Calculated properties

compound & case & method & remark & adsorption energy prior to reaction, negative for binding [eV] & energy of reaction, from isolated reactants to product [eV] & energy of reaction from isolated reactants to product, at the best site identified [eV] \\
\hline
Co(0001) clean surface & reaction NH3 → NH2* + H* (dissociative adsorption), in-plane supercell area 0.84 nm² & RPBE//r²SCAN+rVV10 & not checked against measurements & -0.42 & -0.08 & -0.16 \\